DFT results

- cubic Mg$_{2}$ScY [Fm$\bar{3}$m, #225]: r2SCAN volume-normalized absorption cross section of a small nanosphere in water (400–700 nm) 22 μm²/μm³, volume-normalized absorption cross section of a small nanosphere in water (700–1350 nm) 7.0 μm²/μm³
- rhombohedral La$_{8}$GeTe$_{4}$S$_{3}$ [R$\bar{3}$m, #166]: r2SCAN+rVV10 bulk resistivity times mean free path along the axis where the product is largest 54.4 ×10⁻¹⁶ Ω m²
- monoclinic Rh$_{2}$Ni$_{6}$Mn [C2/m, #12]: r2SCAN Drude plasma energy ħΩ_p 4.23 eV, root-mean-square Fermi velocity 2.84 ×10⁵ m/s, figure of merit ρ$_{0λ}$ 10.4 ×10⁻¹⁶ Ω m², min. plasma freq. 3.76 eV, highest plasma frequency ω$_{p}$ in any direction 4.47 eV, electrical resistivity times electron mean free path (ρ·λ) for transport along the best axis 9.24 ×10⁻¹⁶ Ω m²
- tetragonal ScNiSr$_{2}$PO$_{3}$ [P4/nmm, #129]: r2SCAN Drude plasma energy ħΩ_p 2.93 eV, root-mean-square Fermi velocity 5.40 ×10⁵ m/s, figure of merit ρ$_{0λ}$ 31.3 ×10⁻¹⁶ Ω m², min. plasma freq. 0.04 eV, highest plasma frequency ω$_{p}$ in any direction 3.59 eV, electrical resistivity times electron mean free path (ρ·λ) for transport along the best axis 20.9 ×10⁻¹⁶ Ω m²
- CaMg2Se3 [Immm]: r2SCAN Pugh's ratio B/G 1.53, speed of sound (longitudinal) 5.29 km s⁻¹, transverse elastic wave velocity v$_{t}$ 3.13 km s⁻¹, average speed of sound 3.46 km s⁻¹, Debye temperature T$_{D}$ 365 K, κ$_{min}$ 0.81 W m⁻¹ K⁻¹
- orthorhombic AlFe$_{2}$Hf$_{2}$ [Cmmm, #65]: r2SCAN reflectance at a wavelength of 450 nm 54 %, reflectance at a wavelength of 550 nm 58 %, reflectance at a wavelength of 633 nm 56 %, reflectance at a wavelength of 650 nm 56 %
- Ba3Ga3Si2 [Cmcm]: r2SCAN electronic DOS at the Fermi energy 0.29 per eV per atom
- hexagonal AlNi$_{2}$Sc [P6$_{3}$/mmc, #194]: r2SCAN reflectance at a wavelength of 450 nm 45 %, reflectance at a wavelength of 550 nm 45 %, reflectance at a wavelength of 633 nm 47 %, reflectance at a wavelength of 650 nm 48 %
- monoclinic Sn$_{4}$SI$_{6}$ [C2/m, #12]: r2SCAN+rVV10 elastic constant C$_{11}$ 27.3 GPa, elastic constant C$_{12}$ 15.4 GPa, elastic constant C$_{13}$ 14.3 GPa, elastic constant C$_{22}$ 38.7 GPa, elastic constant C$_{23}$ 15.6 GPa, elastic constant C$_{33}$ 29.4 GPa
- ZnAl5S8 [F-43m]: r2SCAN mean Bader effective charge Q$_{B}$ of Zn 0.96 e, mean Bader effective charge Q$_{B}$ of Al 2.31 e, mean Bader effective charge Q$_{B}$ of S -1.57 e
- YIr2B2 [Fddd]: r2SCAN main component V$_{zz}$ of the EFG tensor at Y 9.33 ×10²¹ V/m², yttrium electric field gradient (EFG) asymmetry parameter 0.05, main component V$_{zz}$ of the EFG tensor at B 1.44 ×10²¹ V/m², boron electric field gradient (EFG) asymmetry parameter 0.91, modulus of the boron nuclear quadrupole coupling e²Qq/h 1.42 MHz, highest nuclear quadrupole resonance frequency of boron 0.799 MHz
- Ba2Au2In [P4/mbm]: r2SCAN mean Bader effective charge Q$_{B}$ of Ba 1.25 e, mean Bader effective charge Q$_{B}$ of Au -1.04 e, mean Bader effective charge Q$_{B}$ of In -0.42 e
- monoclinic In$_{3}$ZnAu$_{2}$Ca$_{2}$ [Cm, #8]: r2SCAN Au–Zn nearest-neighbor distance 2.72 Å, Au–In nearest-neighbor distance 2.81 Å, Ca–Au nearest-neighbor distance 3.00 Å
- tetragonal InPd$_{3}$Hf$_{8}$ [P4/mmm, #123]: r2SCAN modulus of elasticity in shear 51.5 GPa, Young's modulus 137 GPa, Poisson's ratio 0.33, calculated density 12.9 g/cc, bulk modulus −V(∂P/∂V) 130 GPa, universal anisotropy index A^U 1.9
- triclinic AuCuF$_{5}$ [P$\bar{1}$, #2]: r2SCAN modulus of elasticity in shear 17.5 GPa, Young's modulus 45.8 GPa, Poisson's ratio 0.31, calculated density 6.16 g/cc, bulk modulus −V(∂P/∂V) 31.8 GPa, universal anisotropy index A^U 4.4
- rhombohedral MnHgS$_{2}$ [R$\bar{3}$m, #166]: r2SCAN electron eff. mass (ab plane) 0.52 m_e, m$_{e}$*[001] 21 m_e
- SrPdIO6 [C2]: r2SCAN m$_{e}$* 4.90 m_e
- Cu9S8 [Fm-3m]: r2SCAN Drude plasma energy ħΩ_p 3.13 eV, root-mean-square Fermi velocity 2.54 ×10⁵ m/s, figure of merit ρ$_{0λ}$ 13.7 ×10⁻¹⁶ Ω m²
- Li4MnTi3S8 [R-3m]: r2SCAN electronic DOS at the Fermi energy 0.21 per eV per atom
- tetragonal IrCuO$_{4}$ [I4$_{1}$md, #109]: r2SCAN Pugh's ratio B/G 2.64, speed of sound (longitudinal) 6.13 km s⁻¹, transverse elastic wave velocity v$_{t}$ 3.08 km s⁻¹, average speed of sound 3.45 km s⁻¹, Debye temperature T$_{D}$ 474 K, κ$_{min}$ 1.5 W m⁻¹ K⁻¹
- triclinic CH$_{6}$N$_{6}$O$_{5}$ [P$\bar{1}$, #2]: r2SCAN+rVV10 mean Bader effective charge Q$_{B}$ of C 1.74 e, mean Bader effective charge Q$_{B}$ of H 0.52 e, mean Bader effective charge Q$_{B}$ of O -0.56 e, mean Bader effective charge Q$_{B}$ of N -0.35 e
- Hf3Rh4Al [P4/mmm]: r2SCAN electronic density of states N(E$_{F}$) with SO coupling 0.59 per eV per atom, cohesive energy including spin-orbit coupling 6.29 eV per atom
- monoclinic C$_{9}$H$_{12}$N$_{2}$O$_{2}$S [P2$_{1}$, #4]: r2SCAN+rVV10 shifted to the HSE06 gap refractive index at 589 nm for light polarized along b 1.69, real part of the refractive index at 589 nm with the electric field 21° off the a axis 1.69, refractive index n for 589 nm light polarised at 31° to the c axis 1.81
- monoclinic In$_{2}$Sr$_{2}$O$_{5}$ [C2/m, #12]: r2SCAN shifted to the HSE06 gap refractive index extrapolated to infinite wavelength 1.94, ion-clamped dielectric constant 3.75, RI at 589 nm 1.98, long-wavelength refractive-index anisotropy 0.028, optical birefringence at 589 nm 0.033, Abbe no. 25
- tetragonal SnPt$_{6}$Mn [P4/mmm, #123]: r2SCAN magnitude of m$_{s}$(Mn) with SOC 4.13 μB, spin contribution to the total magnetic moment with SOC 4.99 μB per formula unit
- monoclinic Sc$_{2}$YK$_{3}$Se$_{6}$ [C2/m, #12]: r2SCAN+rVV10 E$_{f}$ -1.94 eV per atom
- C6H7NO2S [Pc]: r2SCAN+rVV10 electron DOS mass m$_{de}$ 4.7 m_e, effective density of states in the conduction band at 300 K 2.5e+20 per cm³, spacing of the two lowest CBs 0.02 eV, hole eff. mass 2.5 m_e, hole density-of-states effective mass 6.6 m_e, effective density of states in the valence band at 300 K 4.2e+20 per cm³
- rhombohedral Cu$_{3}$Ca$_{2}$Si [R$\bar{3}$m, #166]: r2SCAN real relative permittivity (n² − k²) at 633 nm -14, imaginary part of the dielectric function at 633 nm 12
- tetragonal HgCu$_{2}$Ba$_{3}$O$_{6}$ [P4/mmm, #123]: r2SCAN shifted to the HSE06 gap ordinary refractive index at 589 nm 2.78, index of refraction along c at a wavelength of 589 nm 2.21
- monoclinic Cd$_{4}$SiS$_{6}$ [Cc, #9]: r2SCAN Pugh's ratio B/G 2.19, speed of sound (longitudinal) 3.95 km s⁻¹, transverse elastic wave velocity v$_{t}$ 2.11 km s⁻¹, average speed of sound 2.36 km s⁻¹, Debye temperature T$_{D}$ 245 K, κ$_{min}$ 0.56 W m⁻¹ K⁻¹
- rhombohedral AlPb$_{4}$Sb$_{3}$O$_{13}$ [R3m, #160]: HSE06 computed band gap 2.21 eV
- rhombohedral SnTe$_{2}$ [R$\bar{3}$m, #166]: r2SCAN+rVV10 E$_{f}$ -0.15 eV per atom